* melt-quenched amorphous tantalum aluminum silicon oxide (Al/(Ta+Al+Si) = 0.35, Si/(Ta+Al+Si) = 0.14): r2SCAN with HSE06's shift (remark: a learned potential made the glass) calculated Tauc gap 4.93 eV, refractive index at 633 nm 1.854